Within PBE0-D3(BJ)//ωB97X-D3(BJ), the gas-phase ion-pair formation e⁻ + ZnCl(dmae) → Zn(dmae)⁺ + Cl⁻ + e⁻ (dmae: 2-dimethylaminoethoxo) (remark: not checked against measurements) is found to have a minimum energy thermochemically required for the reaction at 0 K of 7.73 eV.
the gas-phase ion-pair formation e⁻ + RhCp(NH3) → RhCp⁻ + NH3⁺ + e⁻ was studied in ωB97M-V//ωB97X-D3(BJ) (remark: not checked against measurements), where its minimum energy thermochemically required for the reaction at 0 K equals 10.60 eV.
Within ωB97M-V//ωB97X-D3(BJ), the gas-phase dissociative ionization e⁻ + SnEtCl → SnEt + Cl⁺ + 2 e⁻ (remark: not checked against measurements) is found to have a minimum energy thermochemically required for the reaction at 0 K of 16.98 eV.
Within ωB97M-V//ωB97X-D3(BJ), the gas-phase ion-pair formation e⁻ + TiCl4(AsH3) → TiCl3(AsH3)⁺ + Cl⁻ + e⁻ (remark: not checked against measurements) is found to have a minimum energy thermochemically required for the reaction at 0 K of 7.21 eV.
dissociative ionization of gaseous SiH$_2$(CF$_3$) by electron impact to give SiH$_2$ + CF$_3$⁺ + 2 e⁻ was studied in r²SCAN-D4//ωB97X-D3(BJ) (remark: not checked against measurements), where its minimum energy thermochemically required for the reaction at 0 K equals 11.88 eV.
Within PBE0-D3(BJ)//ωB97X-D3(BJ), the gas-phase dissociative electron attachment e⁻ + H2NCH2CH2NH2 → NH2CH2CH2⁻ + NH2 (parent molecule: ethylenediamine) (remark: not checked against measurements) is found to have a minimum energy thermochemically required for the reaction at 0 K of 3.43 eV.
Within ωB97M-V//ωB97X-D3(BJ), the gas-phase dissociative ionization e⁻ + PtMe2(cod) → PtMe2⁺ + cod + 2 e⁻ (cod: 1,5-cyclooctadiene) (remark: not checked against measurements) is found to have a minimum energy thermochemically required for the reaction at 0 K of 10.84 eV.
Within ωB97M-V//ωB97X-D3(BJ), the gas-phase ion-pair formation e⁻ + MgH(OEt) → MgH⁺ + OEt⁻ + e⁻ (remark: not checked against measurements) is found to have a minimum energy thermochemically required for the reaction at 0 K of 9.44 eV.
Within CCSD(T)//ωB97X-D3(BJ), the gas-phase ion-pair formation e⁻ + Al(allyl) → Al⁺ + allyl⁻ + e⁻ (remark: not checked against measurements) is found to have a minimum energy thermochemically required for the reaction at 0 K of 8.15 eV.
the gas-phase dissociative ionization e⁻ + SiMe3(acac) → SiMe2(acac) + CH3⁺ + 2 e⁻ (acac: acetylacetonato) was studied in PBE0-D3(BJ)//ωB97X-D3(BJ) (remark: not checked against measurements), where its minimum energy thermochemically required for the reaction at 0 K equals 11.72 eV.
gas-phase AsCl$_2$⁺ production via e⁻ + AsCl$_2$(SH) → AsCl$_2$⁺ + SH + 2e⁻ was studied in PBE0-D3(BJ)//ωB97X-D3(BJ) (remark: not checked against measurements), where its minimum energy thermochemically required for the reaction at 0 K equals 11.16 eV.
Within PBE0-D3(BJ)//ωB97X-D3(BJ), the gas-phase DEA pathway from NCl$_2$Br to Cl plus a NClBr⁻ ion consisting of weakly bound subunits (remark: not checked against measurements) is found to have a minimum energy thermochemically required for the reaction at 0 K of -0.78 eV.
the gas-phase dissociative ionization e⁻ + WCl5(SMe2) → WCl5 + Me2S⁺ + 2 e⁻ was studied in B2GP-PLYP-D3(BJ)//ωB97X-D3(BJ) (remark: not checked against measurements), where its minimum energy thermochemically required for the reaction at 0 K equals 9.65 eV.
Within B2GP-PLYP-D3(BJ)//ωB97X-D3(BJ), the gas-phase dissociative ionization e⁻ + GeMeCl3 → GeCl3⁺ + CH3 + 2 e⁻ (remark: not checked against measurements) is found to have a minimum energy thermochemically required for the reaction at 0 K of 11.79 eV.
Within r²SCAN-D4//ωB97X-D3(BJ), the gas-phase dissociative ionization e⁻ + GaMe2(OCH2CF3) → GaMe2 + OCH2CF3⁺ (rearranged) + 2 e⁻ (remark: not checked against measurements) is found to have a minimum energy thermochemically required for the reaction at 0 K of 12.05 eV.
the ionizing collision of an electron with a free MoH$_2$Cl molecule producing MoHCl + H⁺ + 2e was studied in PBE0-D3(BJ)//ωB97X-D3(BJ) (remark: not checked against measurements), where its minimum energy thermochemically required for the reaction at 0 K equals 16.00 eV.
Within ωB97M-V//ωB97X-D3(BJ), the gas-phase dissociative ionization e⁻ + NbCl4(NHMe) → NbCl4 + NHMe⁺ (rearranged) + 2 e⁻ (remark: not checked against measurements) is found to have a minimum energy thermochemically required for the reaction at 0 K of 8.45 eV.
the gas-phase dissociative ionization e⁻ + Hf(EtCp)(NMe2) → Hf(NMe2)⁺ + EtCp + 2 e⁻ was studied in PBE0-D3(BJ)//ωB97X-D3(BJ) (remark: not checked against measurements), where its minimum energy thermochemically required for the reaction at 0 K equals 10.02 eV.
Within CCSD(T)//ωB97X-D3(BJ), the gas-phase dissociative ionization e⁻ + GeH3Me → GeH2Me⁺ + H + 2 e⁻ (remark: not checked against measurements) is found to have a minimum energy thermochemically required for the reaction at 0 K of 10.95 eV.
electron attachment to an isolated CrO(OH) molecule with dissociation into neutral CrO and the OH⁻ anion was studied in PBE0-D3(BJ)//ωB97X-D3(BJ) (remark: not checked against measurements), where its minimum energy thermochemically required for the reaction at 0 K equals 2.80 eV.
the gas-phase dissociative electron attachment e⁻ + Zr(SiH3)4 → Zr(SiH3)3 + SiH3⁻ was studied in B2GP-PLYP-D3(BJ)//ωB97X-D3(BJ) (remark: not checked against measurements), where its minimum energy thermochemically required for the reaction at 0 K equals 1.14 eV.
Within CCSD(T)//ωB97X-D3(BJ), dissociative ionization of gaseous WO(OH)$_2$ by electron impact to give WO(OH) + OH⁺ + 2 e⁻ (remark: not checked against measurements) is found to have a minimum energy thermochemically required for the reaction at 0 K of 18.24 eV.
Within B2GP-PLYP-D3(BJ)//ωB97X-D3(BJ), the ionizing collision of an electron with a free AsHCl$_2$ molecule producing AsHCl + Cl⁺ + 2e (remark: not checked against measurements) is found to have a minimum energy thermochemically required for the reaction at 0 K of 15.99 eV.
Within CCSD(T)//ωB97X-D3(BJ), gas-phase Mo(CO)⁺ production via e⁻ + Mo(CO)$_2$ → Mo(CO)⁺ + CO + 2e⁻ (remark: not checked against measurements; a large triples correction; a ground state's spin is unsure) is found to have a minimum energy thermochemically required for the reaction at 0 K of 8.02 eV.
the gas-phase ion-pair formation e⁻ + ZnH(NMe2) → Zn(NMe2)⁺ + H⁻ + e⁻ was studied in CCSD(T)//ωB97X-D3(BJ) (remark: not checked against measurements), where its minimum energy thermochemically required for the reaction at 0 K equals 10.18 eV.
the gas-phase dissociative ionization e⁻ + RuMeF2 → RuF2 + CH3⁺ + 2 e⁻ was studied in r²SCAN-D4//ωB97X-D3(BJ) (remark: not checked against measurements), where its minimum energy thermochemically required for the reaction at 0 K equals 12.21 eV.
Within r²SCAN-D4//ωB97X-D3(BJ), the gas-phase dissociative ionization e⁻ + SiHMeCl2 → SiHCl2 + CH3⁺ + 2 e⁻ (remark: not checked against measurements) is found to have a minimum energy thermochemically required for the reaction at 0 K of 13.78 eV.
Within ωB97M-V//ωB97X-D3(BJ), ion-pair production in the gas phase (e + RuOCl2 → RuCl2⁺ + O⁻ + e) (remark: not checked against measurements; unsure, as CCSD(T) disagrees; a ground state's spin is unsure) is found to have a minimum energy thermochemically required for the reaction at 0 K of 12.35 eV.
the gas-phase dissociative ionization e⁻ + GaHBr2 → GaHBr⁺ + Br + 2 e⁻ was studied in CCSD(T)//ωB97X-D3(BJ) (remark: not checked against measurements), where its minimum energy thermochemically required for the reaction at 0 K equals 11.12 eV.
Within CCSD(T)//ωB97X-D3(BJ), dissociative electron attachment to gas-phase BiBr yielding Br⁻ and Bi (remark: not checked against measurements) is found to have a minimum energy thermochemically required for the reaction at 0 K of -0.79 eV.
the gas-phase dissociative ionization e⁻ + Cu(acac)(OH2) → Cu(acac) + H2O⁺ + 2 e⁻ (acac: acetylacetonato) was studied in PBE0-D3(BJ)//ωB97X-D3(BJ) (remark: not checked against measurements), where its minimum energy thermochemically required for the reaction at 0 K equals 13.07 eV.
Within CCSD(T)//ωB97X-D3(BJ), the gas-phase dissociative ionization e⁻ + 4-FC6H4NH2 → C6H5FN⁺ (SMILES [NH]c1ccc(F)cc1) + H + 2 e⁻ (parent molecule: 4-fluoroaniline) is found to have a minimum energy thermochemically required for the reaction at 0 K of 11.69 eV.